crystal; symmetry; system; theory; relative volume change at 1.4% shear strain [%]; relative volume change at 3.5% shear strain [%]; relative volume change at 7% shear strain [%]; relative volume change at 10.5% shear strain [%]; relative volume change at 14% shear strain [%]; relative volume change at 17.5% shear strain [%]
Si (silicon); Fd-3m; ordered alloy with C substituting for 1 of 8 Si atoms, neutral Si7C cell of symmetry P-43m, in shear on (111) along [11-2], other stresses relaxed; DFT-r2SCAN; 0.0; 0.0; -0.1; -0.3; -0.7; -1.2